DFT results

- Al(SeH)Se (space group Pma2, no. 28): r2SCAN+rVV10 shifted to the HSE06 gap long-wavelength limit of the optical refractive index n_∞ 2.24, ion-clamped dielectric constant 5.03, refractive index at 589 nm 2.34, double refraction at long wavelengths 0.099, birefringence (λ = 589 nm) 0.126, ν_d 18
- SrLa2Ta2N6 (space group I4/mmm): r2SCAN shifted to the HSE06 gap long-wavelength limit of the optical refractive index n_∞ 2.94, ion-clamped dielectric constant 8.67, refractive index at 589 nm 3.12, double refraction at long wavelengths 0.234, birefringence (λ = 589 nm) 0.090, absorption threshold for vertical transitions at α = 1 μm⁻¹ 1.56 eV
- AgVO₃ (silver vanadium oxide) (space group P2₁/m, no. 11): r2SCAN shifted to the HSE06 gap long-wavelength limit of the optical refractive index n_∞ 2.12, ion-clamped dielectric constant 4.49, refractive index at 589 nm 2.23, double refraction at long wavelengths 0.149, birefringence (λ = 589 nm) 0.142, absorption threshold for vertical transitions at α = 1 μm⁻¹ 3.02 eV
- Sr3CaMn2O5S2 (space group I-4m2): r2SCAN shifted to the HSE06 gap long-wavelength limit of the optical refractive index n_∞ 2.07, ion-clamped dielectric constant 4.30, refractive index at 589 nm 2.14, double refraction at long wavelengths 0.004, birefringence (λ = 589 nm) 0.008, ν_d 21